First-principles data

With r2SCAN, we obtain for hexagonal CaBi4Si3O13 in #173 (T = 300 K) a median MFP of heat-carrying phonons of 7.1 nm, a median speed of heat-carrying phonons of 1.9 km/s and a κ-weighted median phonon relaxation time of 2.6 ps.